Relaxed structures from a DFT study of Al on Si's site next to Zr on Si's site in SiO2 (P3221)

They can include metastable forms and reference structures, such as a clean host or a free molecule. Learned potentials proposed many of the starting structures, and made any amorphous part.

A periodic cell (AlO96Si46Zr, net moment 1 μB), relaxed in HSE06:
144
Lattice="-12.2981 4.2602 0 -2.4596 -12.7805 0 7.3788 4.2602 10.8321" pbc="T T T"
Si -6.035 -10.544 -0.001
Si -8.504 -6.268 0.018
Si -11.022 -2.02 0.005
Si -6.09 -1.997 0
Si -8.508 2.14 0.107
Al -13.486 -5.809 0.187
O -11.833 -6.015 0.534
O -4.588 -10.27 0.648
O -7.046 -5.988 0.638
O -2.205 -5.98 0.624
O -4.623 -1.815 0.64
O -11.955 2.438 0.575
O -9.581 -1.76 0.669
O -7.026 2.337 0.677
O -12.051 -2.517 1.145
O -2.15 -2.525 1.143
O -9.45 -6.79 1.213
O -4.618 -6.752 1.156
O -7.103 -2.486 1.154
O -9.524 1.589 1.235
O -4.548 1.685 1.163
O -2.13 -10.897 1.375
Si -10.946 -6.519 1.761
Si -6.068 -6.503 1.811
Si -1.214 -6.528 1.773
Si -8.554 -2.254 1.808
Si -3.607 -2.284 1.802
Si -10.995 1.944 1.794
Si -5.996 1.892 1.825
Si -3.654 -10.749 1.872
O -11.519 -7.882 2.413
O -6.6 -7.884 2.446
O -1.751 -7.927 2.386
O 0.71 -3.659 2.439
O -9.05 -3.639 2.452
O -4.124 -3.637 2.506
O -6.51 0.525 2.496
O -1.712 0.63 2.452
O -10.918 -5.407 2.943
O -3.538 -1.15 2.946
O 1.37 -1.14 2.893
O -5.94 3.037 2.948
O -3.656 -9.63 3.039
O -1.114 -5.453 2.977
O -5.997 -5.39 2.978
O -8.485 -1.133 2.965
Si -10.01 4.275 3.549
Si -7.527 -8.557 3.582
Si -2.645 -8.51 3.607
Si -9.974 -4.289 3.601
Si -0.175 -4.31 3.615
Si -7.536 -0.012 3.619
Si -2.616 -0.017 3.615
Si -5.078 -4.256 3.653
O -8.557 -7.479 4.19
O 1.346 1.14 4.214
O -8.446 1.174 4.212
O -3.531 -7.344 4.261
O -10.886 -3.159 4.294
O -1.096 -3.175 4.285
O -6.022 -3.127 4.315
O -3.547 1.106 4.29
O -1.672 -9.136 4.73
O -9.024 -4.942 4.729
O 0.805 -4.919 4.742
O -1.64 -0.645 4.733
O -4.121 3.632 4.749
O -9.102 3.652 4.725
O -4.171 -4.884 4.831
O -6.673 -0.634 4.822
Si -8.567 -6.355 5.341
Si 1.333 -6.278 5.426
Si -1.125 -2.013 5.402
Si -8.54 2.295 5.37
Si -3.633 2.252 5.424
Si 1.293 2.256 5.375
Si -3.632 -6.266 5.453
Si -6.073 -1.979 5.451
O -7.071 -6.219 5.912
O 0.33 -1.783 6.042
O -4.587 -1.665 5.987
O 2.746 2.486 6.031
O -7.085 2.602 5.989
O -2.182 -6.017 6.103
O -9.512 -1.762 6.082
O -2.192 2.49 6.096
O 2.782 -2.482 6.548
O 0.284 1.77 6.535
O -7.094 5.989 6.537
O -4.631 -6.823 6.597
O 0.306 -6.747 6.578
O -2.133 -2.457 6.576
O -4.67 1.771 6.561
O -7.016 -2.444 6.691
Si -6.151 -6.73 7.128
Si -1.143 -6.505 7.235
Si -3.6 -2.178 7.158
Si 1.336 -2.25 7.216
Si -6.141 2.018 7.16
Si -1.149 2.004 7.225
Si 3.759 2.007 7.191
Si -8.513 -2.199 7.275
O -6.76 0.643 7.702
O -4.193 4.651 7.745
O -4.208 -3.527 7.777
O -1.651 -7.881 7.894
O -8.987 -3.61 7.891
O 0.829 -3.625 7.885
O -1.636 0.625 7.894
O 3.24 0.653 7.883
O -6.271 -5.663 8.326
O -3.544 -1.091 8.344
O 3.869 3.154 8.319
O -1.06 -5.376 8.379
O 3.795 -5.341 8.437
O 1.388 -1.114 8.361
O -6.09 3.04 8.411
O -1.051 3.126 8.378
Si 2.356 -8.527 9.01
Si -0.111 -4.256 9.037
Si -2.589 0.001 9.037
Si 2.283 0.044 9.028
Si -7.617 0.162 8.989
Si -5.108 4.171 8.993
Si -0.133 4.267 9.038
Zr -5.337 -4.227 9.155
O 3.695 -2.939 9.544
O 1.319 1.185 9.632
O -6.002 5.352 9.627
O 1.427 -7.396 9.67
O -1.047 -3.124 9.689
O -3.53 1.131 9.679
O -1.097 5.388 9.68
O -6.638 -2.85 9.894
O 0.796 -4.911 10.198
O -1.678 -0.646 10.195
O -6.63 -0.174 10.191
O -4.163 3.609 10.17
O 5.734 3.584 10.156
O 0.793 3.665 10.215
O 3.175 -0.517 10.252
O -4.139 -4.954 10.451
Si 3.712 -1.932 10.808
Si 6.236 2.197 10.799

A periodic cell (AlO96Si46Zr, charge +1, net moment 2 μB), relaxed in HSE06:
144
Lattice="-12.2981 4.2602 0 -2.4596 -12.7805 0 7.3788 4.2602 10.8321" pbc="T T T"
Si -13.444 -6.303 0.01
Si -3.557 -6.248 0.026
Si -11.019 -2.001 0.013
O -12.007 2.768 0.541
O -4.674 -10.318 0.625
O -7.08 -5.991 0.608
O -11.988 -6.136 0.659
O -4.649 -1.821 0.677
O -9.605 -1.741 0.729
O -7.159 2.467 0.704
O -2.173 -5.925 0.854
O -2.205 -11.019 1.141
O -9.512 -6.818 1.144
O -4.621 -6.797 1.099
O -12.046 -2.654 1.08
O -7.111 -2.518 1.135
O -9.648 1.703 1.085
O -4.676 1.716 1.081
O -2.104 -2.414 1.227
Si -6.058 -6.475 1.748
Si -11.087 2.063 1.691
Si -3.665 -10.817 1.776
Si -1.145 -6.78 1.837
Si -10.968 -6.624 1.802
Si -8.554 -2.302 1.821
Si -3.628 -2.123 1.834
Si -6.09 1.981 1.808
O 0.372 -3.504 2.133
O -1.764 -8.174 2.305
O -11.486 -8.009 2.44
O -9.01 -3.735 2.384
O -1.693 0.566 2.425
O -6.585 -7.792 2.487
O -6.58 0.601 2.481
O -3.787 -3.597 2.573
O -5.872 -5.257 2.801
Zr -1.402 -3.942 2.755
O -5.929 3.119 2.939
O -3.657 -9.758 2.995
O -10.892 -5.509 2.956
O -8.421 -1.213 3.004
O 1.362 -1.211 2.951
O -3.576 -1.052 3.006
O -1.059 -5.803 3.127
Si -9.986 -4.315 3.54
Si -2.654 -8.649 3.58
Si -7.521 -8.483 3.604
Si -4.951 -4.246 3.612
Si -7.505 -0.047 3.635
Si -9.986 4.183 3.594
Si -2.617 0.091 3.658
O -10.925 -3.147 4.07
O -8.515 -7.39 4.24
O -3.506 -7.436 4.208
O -5.836 -3.069 4.221
O 1.368 1.068 4.217
O -3.556 1.25 4.233
O -8.46 1.08 4.269
O -1.367 -2.976 4.37
O -1.698 -9.227 4.733
O -4.055 -4.958 4.727
O -9.065 -4.881 4.752
O -6.549 -0.637 4.794
O -9.075 3.573 4.772
O -4.111 3.73 4.78
O -1.712 -0.481 4.864
Si -3.61 -6.361 5.402
Al 1.467 -6.419 5.427
Si -8.557 -6.264 5.394
O 0.404 -4.89 5.394
Si -5.981 -1.993 5.435
Si -8.54 2.204 5.421
Si 1.294 2.18 5.38
Si -3.601 2.348 5.422
Si -1.202 -1.863 5.532
O -7.088 -6.05 6.02
O -9.327 -1.708 6.044
O 2.75 2.435 6.01
O -2.199 -6.075 6.097
O -4.522 -1.727 6.057
O 0.313 -1.727 6.052
O -7.098 2.474 6.08
O -2.138 2.53 6.067
O -4.661 -6.834 6.519
O 0.276 -6.715 6.646
O -6.931 -2.554 6.61
O 2.742 -2.56 6.567
O 0.297 1.696 6.552
O -4.602 1.861 6.582
O -7.074 6.034 6.581
O -2.101 -2.343 6.773
Si -6.093 -6.534 7.192
Si 1.304 -2.261 7.217
Si -8.4 -2.239 7.223
Si -6.06 2.037 7.231
Si -1.147 1.967 7.211
Si 3.757 2.012 7.191
Si -1.198 -6.507 7.275
Si -3.611 -2.198 7.305
O -1.685 0.585 7.84
O -1.664 -7.913 7.894
O -9.003 -3.606 7.861
O -4.125 -3.603 7.888
O 0.752 -3.634 7.851
O -6.484 0.629 7.879
O 3.284 0.648 7.9
O -4.155 4.902 7.91
O -5.99 -5.388 8.316
O 3.793 3.204 8.279
O -1.147 -5.372 8.414
O 3.975 -5.407 8.415
O 1.443 -1.163 8.391
O -1.042 3.062 8.393
O -6.042 3.162 8.397
O -3.636 -1.084 8.466
Si 2.257 -8.443 8.943
Si -5.073 -4.265 9.013
Si -0.187 -4.229 9.023
Si -7.395 0 9.046
Si -2.621 0.029 9.035
Si 2.359 -0.012 9.036
Si -0.141 4.227 9.034
Si -5.093 4.279 9.058
O 1.325 -7.292 9.562
O -1.102 -3.061 9.632
O -3.497 1.238 9.618
O -6.034 -3.156 9.675
O 4.019 -3.086 9.712
O 1.397 1.106 9.681
O -6.016 5.437 9.727
O -1.088 5.355 9.672
O -4.152 -4.922 10.161
O 0.739 -4.834 10.202
O -6.478 -0.621 10.212
O -1.712 -0.59 10.215
O 3.31 -0.605 10.21
O 0.809 3.622 10.191
O 5.529 3.681 10.184
O -4.213 3.647 10.253
Si 1.252 -6.242 10.788
Si -1.169 -1.979 10.823
Si 1.269 2.226 10.82
Si 6.237 2.39 10.773
Si -1.197 6.48 10.823

A periodic cell (AlO96Si46Zr, net moment 1 μB), relaxed in HSE06:
144
Lattice="-12.2981 4.2602 0 -2.4596 -12.7805 0 7.3788 4.2602 10.8321" pbc="T T T"
Si -13.463 -6.263 0.015
Si -1.163 -1.992 0.023
Si -11.023 -1.952 0.061
O -2.173 -6.227 0.449
O -4.648 -10.272 0.627
O -7.102 -6.01 0.614
O -11.981 2.534 0.596
O -7.049 2.488 0.643
O -12.012 -6.046 0.668
O -9.577 -1.715 0.722
O -4.584 -1.731 0.664
O -2.198 -11.032 1.147
O -9.545 -6.793 1.144
O -4.648 -6.772 1.113
O -7.072 -2.448 1.109
O -4.621 1.712 1.107
O -9.504 1.814 1.135
O -12.041 -2.493 1.196
O -2.117 -2.491 1.236
Si -1.277 -6.729 1.686
Si -10.966 2.036 1.746
Si -3.66 -10.811 1.781
Si -10.99 -6.553 1.804
Si -6.094 -6.508 1.769
Si -8.512 -2.27 1.803
Si -3.597 -2.225 1.842
Si -6.051 1.975 1.803
O -1.746 -8.142 2.299
O -11.51 -7.932 2.445
O -6.597 -7.882 2.436
O -8.974 -3.704 2.368
O -4.114 -3.624 2.442
O -11.488 0.643 2.364
O -1.722 0.579 2.406
O -6.574 0.61 2.483
O -1.472 -5.672 2.887
O -6.005 -5.375 2.912
O 1.363 -1.143 2.943
O -3.626 -9.755 3.002
O -10.883 -5.443 2.954
O -8.409 -1.193 3
O -3.549 -1.128 3.025
O -5.958 3.103 2.952
Si -9.954 -4.262 3.535
Si -2.641 -8.616 3.564
Si -7.529 -8.502 3.595
Si -5.056 -4.266 3.583
Si -7.487 -0.045 3.649
Si -2.65 0.07 3.624
Si -9.982 4.233 3.605
Zr -0.419 -4.291 3.674
O -10.883 -3.09 4.074
O -8.483 -7.364 4.212
O -3.527 -7.433 4.203
O -3.6 1.24 4.187
O -5.958 -3.126 4.263
O -8.447 1.078 4.292
O 1.387 1.101 4.273
O -1.491 -2.881 4.384
O -1.686 -9.184 4.73
O -9.036 -4.862 4.736
O -4.128 -4.933 4.717
O -9.045 3.59 4.745
O -6.557 -0.657 4.818
O -4.154 3.703 4.795
O -1.723 -0.38 4.878
O 0.78 -4.829 5.215
Si -3.616 -6.313 5.357
Si -8.534 -6.247 5.377
Si -5.972 -2.023 5.441
Si -8.54 2.224 5.424
Si 1.288 2.234 5.412
Si -3.642 2.304 5.404
Al 1.55 -6.404 5.478
Si -1.25 -1.773 5.529
O -7.078 -6.045 6.039
O -2.153 -6.013 5.984
O -9.186 -1.895 6.04
O -4.485 -1.732 5.999
O 0.302 -1.736 5.971
O -7.104 2.491 6.092
O -2.191 2.521 6.065
O 2.729 2.511 6.071
O -4.615 -6.796 6.529
O -7.088 6.036 6.529
O 0.288 -6.702 6.617
O 2.722 -2.508 6.564
O 0.263 1.748 6.561
O -4.639 1.77 6.555
O -6.803 -2.586 6.707
O -2.079 -2.221 6.831
Si -6.058 -6.511 7.198
Si -1.19 -6.481 7.202
Si 1.265 -2.228 7.183
Si -6.077 2.011 7.237
Si -1.185 2.009 7.218
Si 3.77 2.016 7.198
Si -8.309 -2.38 7.261
Si -3.617 -2.14 7.296
O -1.709 -7.869 7.821
O 3.27 0.631 7.844
O -8.901 -3.745 7.9
O -4.092 -3.554 7.887
O 0.728 -3.578 7.866
O -6.584 0.638 7.905
O -1.727 0.647 7.884
O -4.119 4.925 7.916
O -5.941 -5.359 8.318
O -1.166 -5.345 8.343
O 1.331 -1.071 8.305
O 3.862 3.14 8.35
O 3.973 -5.538 8.436
O -3.704 -1.017 8.449
O -5.979 3.146 8.377
O -1.072 3.122 8.381
Si 2.355 -8.526 9.014
Si -5.036 -4.225 9.01
Si -0.198 -4.237 9.005
Si -7.508 -0.044 9.037
Si 2.317 0.006 8.981
Si -0.133 4.267 9.007
Si -2.665 0.055 9.059
Si -5.072 4.29 9.052
O 1.421 -7.348 9.591
O 3.711 -3.242 9.596
O -5.996 -3.124 9.688
O -1.125 -3.108 9.666
O -3.546 1.224 9.712
O 1.437 1.158 9.673
O -6.039 5.414 9.69
O -1.062 5.399 9.669
O -4.088 -4.867 10.147
O 0.732 -4.897 10.148
O 3.237 -0.696 10.101
O 0.85 3.662 10.134
O -6.566 -0.594 10.229
O -1.729 -0.616 10.187
O -4.171 3.686 10.248
O 5.643 3.637 10.25
Si 3.702 -2.098 10.73
Si 1.29 -6.267 10.783
Si -1.186 -1.992 10.82
Si 1.351 2.291 10.815
Si -1.115 6.54 10.806

A periodic cell (AlO96Si46Zr, charge +1, net moment 2 μB), relaxed in HSE06:
144
Lattice="-12.2981 4.2602 0 -2.4596 -12.7805 0 7.3788 4.2602 10.8321" pbc="T T T"
Si -8.487 -6.264 0.011
Si -11.015 -2.034 0.004
Si -8.54 2.179 0.074
Al -13.402 -5.744 0.401
O -4.615 -10.258 0.648
O -7.027 -5.994 0.63
O -2.185 -6.016 0.612
O -4.635 -1.815 0.634
O -11.977 2.47 0.593
O -11.776 -5.868 0.731
O -9.589 -1.777 0.687
O -7.066 2.398 0.664
O -12.057 -2.586 1.117
O -7.108 -2.501 1.149
O -4.586 1.718 1.137
O -9.417 -6.82 1.208
O -4.606 -6.744 1.185
O -2.166 -2.516 1.151
O -9.545 1.616 1.208
O -2.186 -10.878 1.475
Si -1.197 -6.551 1.767
Si -6.069 -6.503 1.822
Si -8.55 -2.266 1.82
Si -3.632 -2.298 1.799
Si -11.008 1.949 1.792
Si -6.038 1.932 1.807
Si -3.784 -10.75 1.915
Si -10.859 -6.54 1.862
O -1.755 -7.993 2.318
O -11.512 -7.914 2.4
O -6.587 -7.893 2.447
O 0.694 -3.663 2.422
O -4.134 -3.666 2.484
O -9.044 -3.65 2.475
O -6.537 0.558 2.474
O -1.788 0.616 2.455
O 1.363 -1.145 2.905
O -5.965 3.069 2.939
O -1.097 -5.499 2.979
O -6.014 -5.395 2.992
O -3.588 -1.179 2.963
O -8.477 -1.137 2.968
O -3.651 -9.641 3.066
O -10.788 -5.517 3.104
Si -7.536 -8.541 3.582
Si -2.626 -8.502 3.61
Si -0.174 -4.325 3.606
Si -2.672 -0.053 3.639
Si -7.536 -0.003 3.61
Si -10.004 4.262 3.554
Si -9.915 -4.294 3.666
Si -5.081 -4.261 3.651
O -8.541 -7.432 4.181
O -3.5 -7.325 4.239
O -8.451 1.175 4.216
O 1.361 1.16 4.183
O -10.914 -3.195 4.288
O -1.108 -3.205 4.281
O -6.007 -3.115 4.309
O -3.578 1.092 4.305
O -1.641 -9.129 4.709
O 0.814 -4.934 4.723
O -1.658 -0.671 4.722
O -4.139 3.624 4.748
O -9.109 3.655 4.744
O -8.94 -4.874 4.813
O -4.171 -4.885 4.83
O -6.659 -0.62 4.81
Si -8.534 -6.333 5.362
Si 1.321 -6.299 5.406
Si -6.055 -1.964 5.437
Si -1.129 -2.036 5.392
Si -8.539 2.294 5.374
Si -3.644 2.251 5.43
Si 1.311 2.257 5.368
Si -3.619 -6.259 5.453
O -7.035 -6.248 5.925
O -9.499 -1.818 6.017
O 0.334 -1.79 6.011
O -4.574 -1.644 5.988
O 2.757 2.48 6.029
O -7.083 2.61 5.99
O -2.163 -6.015 6.087
O -2.193 2.483 6.08
O 0.284 1.78 6.511
O -7.078 5.994 6.54
O -4.603 -6.831 6.603
O 0.316 -6.741 6.585
O -2.128 -2.471 6.578
O 2.793 -2.488 6.561
O -4.667 1.777 6.582
O -6.997 -2.437 6.686
Si -6.118 -6.727 7.15
Si -1.139 -6.504 7.234
Si -8.519 -2.245 7.215
Si -3.591 -2.17 7.157
Si 1.331 -2.248 7.196
Si -6.137 2.045 7.163
Si -1.146 2.01 7.214
Si 3.772 2.002 7.189
O -6.763 0.659 7.702
O -4.231 -3.508 7.776
O -4.157 4.665 7.796
O -1.647 -7.879 7.891
O -8.959 -3.633 7.893
O 0.824 -3.625 7.86
O -1.618 0.627 7.889
O 3.25 0.648 7.878
O -6.263 -5.621 8.317
O 1.384 -1.116 8.344
O 3.871 3.151 8.318
O -1.067 -5.372 8.377
O 3.726 -5.353 8.356
O -3.526 -1.096 8.355
O -6.088 3.055 8.419
O -1.057 3.136 8.361
Si -7.689 0.125 8.888
Si 2.355 -8.531 9.006
Si -0.12 -4.242 9.014
Si -2.568 0.006 9.034
Si 2.283 0.038 9.014
Si -5.102 4.181 9.017
Si -0.141 4.276 9.031
Zr -5.4 -4.144 9.139
O 3.731 -3.016 9.615
O 1.326 1.173 9.631
O -6.003 5.363 9.641
O 1.434 -7.382 9.652
O -1.045 -3.104 9.666
O -3.524 1.136 9.661
O -1.1 5.408 9.664
O -6.593 -2.701 10.058
O -6.666 -0.404 10.068
O 0.803 -4.887 10.173
O -1.675 -0.636 10.211
O 3.187 -0.553 10.22
O -4.184 3.6 10.208
O 5.732 3.602 10.166
O 0.774 3.659 10.209
O -4.2 -4.924 10.4
Si 1.307 -6.271 10.804
Si 3.714 -1.938 10.83
Si 6.222 2.208 10.811
Si 1.277 2.259 10.826

A periodic cell (AlO96Si46Zr, charge -1), relaxed in HSE06:
144
Lattice="-12.2981 4.2602 0 -2.4596 -12.7805 0 7.3788 4.2602 10.8321" pbc="T T T"
Si -6.002 -10.523 0.003
Si -8.528 -6.277 0.034
Si -11.05 -2.06 0.017
Si -6.091 -1.994 0.002
Al -13.512 -5.981 0.099
Si -8.503 2.193 0.093
O -11.846 -5.983 0.557
O -7.062 -5.998 0.642
O -2.215 -5.984 0.64
O -11.948 2.406 0.6
O -7.003 2.355 0.642
O -4.572 -10.216 0.653
O -9.598 -1.8 0.662
O -4.63 -1.803 0.652
O -7.11 -2.493 1.146
O -2.149 -2.52 1.133
O -9.466 -6.78 1.238
O -4.633 -6.767 1.15
O -12.068 -2.527 1.176
O -9.489 1.616 1.242
O -4.533 1.699 1.154
O -2.114 -10.824 1.45
Si -10.978 -6.504 1.769
Si -6.076 -6.506 1.811
Si -1.233 -6.527 1.8
Si -8.561 -2.266 1.803
Si -3.596 -2.274 1.801
Si -10.963 1.944 1.803
Si -5.99 1.9 1.796
Si -3.618 -10.692 1.88
O -11.523 -7.87 2.444
O -1.744 0.682 2.418
O -6.614 -7.874 2.467
O -1.794 -7.874 2.472
O 0.779 -3.676 2.455
O -9.043 -3.646 2.465
O -4.108 -3.633 2.498
O -6.521 0.532 2.456
O -8.486 -1.131 2.946
O -3.517 -1.144 2.948
O 1.38 -1.149 2.915
O -5.944 3.029 2.937
O -10.921 -5.407 2.973
O -5.992 -5.377 2.961
O -1.113 -5.41 2.967
O -3.736 -9.596 3.078
Si -7.545 -8.564 3.587
Si -9.972 -4.292 3.614
Si -0.151 -4.295 3.612
Si -5.068 -4.25 3.641
Si -7.533 -0.007 3.591
Si -2.602 0.015 3.59
Si -10.006 4.272 3.571
Si -2.696 -8.512 3.651
O -8.597 -7.502 4.188
O -8.45 1.166 4.2
O -3.581 -7.364 4.344
O -10.872 -3.154 4.309
O -6.006 -3.109 4.287
O -1.053 -3.129 4.255
O -3.553 1.099 4.305
O 1.346 1.108 4.273
O -9.011 -4.948 4.733
O -1.584 -0.594 4.684
O -9.083 3.639 4.738
O -1.712 -9.161 4.757
O -4.17 -4.881 4.819
O 0.791 -4.921 4.762
O -6.649 -0.616 4.783
O -4.152 3.619 4.761
Si -8.577 -6.372 5.335
Si 1.332 -6.277 5.444
Si -6.061 -1.962 5.426
Si -1.084 -1.96 5.365
Si -3.642 2.246 5.434
Si 1.271 2.244 5.408
Si -8.536 2.272 5.373
Si -3.653 -6.247 5.494
O -7.069 -6.282 5.876
O 0.368 -1.747 6.02
O -4.58 -1.642 5.97
O -7.081 2.544 6.005
O -2.188 -6.005 6.115
O -9.523 -1.749 6.105
O -2.202 2.498 6.107
O 2.721 2.497 6.068
O 2.783 -2.508 6.549
O -2.095 -2.38 6.532
O -7.107 5.995 6.537
O 0.294 -6.759 6.582
O -7.033 -2.435 6.628
O -4.663 1.756 6.582
O 0.265 1.758 6.573
O -4.645 -6.756 6.665
Si -3.58 -2.202 7.115
Si -6.188 -6.719 7.154
Si -1.152 -6.507 7.242
Si 1.339 -2.245 7.21
Si -6.136 1.982 7.19
Si -1.174 2.004 7.247
Si 3.756 2.019 7.208
Si -8.497 -2.2 7.28
O -4.1 -3.617 7.619
O -6.717 0.608 7.765
O -4.186 4.633 7.754
O -1.668 -7.883 7.897
O -8.984 -3.617 7.872
O 0.794 -3.606 7.877
O -1.68 0.631 7.911
O 3.253 0.657 7.901
O -6.405 -5.656 8.318
O -3.54 -1.149 8.341
O 3.879 3.161 8.338
O -1.056 -5.385 8.39
O 3.791 -5.344 8.438
O 1.399 -1.111 8.356
O -6.1 3.038 8.412
O -1.072 3.13 8.396
Si 2.384 -8.521 9.015
Si -0.12 -4.253 9.042
Zr -5.294 -4.226 9.04
Si -2.624 -0.034 9.043
Si 2.291 0.04 9.037
Si -7.598 0.121 9.044
Si -5.107 4.157 8.998
Si -0.151 4.276 9.047
O 3.707 -2.943 9.536
O -6.385 -2.844 9.636
O 1.329 1.184 9.638
O -5.998 5.336 9.639
O 1.463 -7.384 9.68
O -1.064 -3.138 9.708
O -3.576 1.083 9.697
O -1.103 5.403 9.687
O 0.808 -4.901 10.188
O -1.686 -0.656 10.195
O -4.172 3.572 10.173
O 5.754 3.58 10.157
O 0.785 3.664 10.214
O 3.17 -0.531 10.262
O -6.69 -0.223 10.289
O -4.125 -4.914 10.45
Si 3.712 -1.952 10.809
Si 6.256 2.196 10.799
